{"compound": "a-InZnO (In:Zn = 1:2)", "system": "O atom (bonded to 4 Zn; 3.77 Å from the defect) at an O vacancy (charge +2; the missing O was bonded to 1 In and 3 Zn; nearest metals Zn at 2.0 Å, Zn at 2.2 Å, In at 2.4 Å, Zn at 2.7 Å and Zn at 3.3 Å)", "method": "r2SCAN", "remark": "not checked against measurements; a learned potential made the glass; includes a lasting rearrangement of the glass; without the cell's charged background, about 0.2 eV higher per unit of positive charge; with the core hole its sign may differ", "initial-state O 1s binding-energy shift (relative to its element's mean in the defect-free film) [eV]": 0.63, "initial-state O 1s binding-energy shift (relative to the same atom without the defect) [eV]": 0.20}
{"compound": "a 4-atom Ag cluster on Ta(110)", "system": "lowest form found, unreacted with the surface", "method": "r2SCAN+rVV10", "remark": "this method missed its lab check", "binding energy per atom against isolated adatoms (positive if bound) [eV]": 0.02, "energy to detach one atom as an isolated adatom [eV]": 0.04, "energy per atom relative to the bulk metal [eV]": -0.31, "binding energy per atom against free atoms (positive if bound) [eV]": 3.48, "energy to split into adsorbed clusters of 2 and 2 atoms [eV]": 0.08}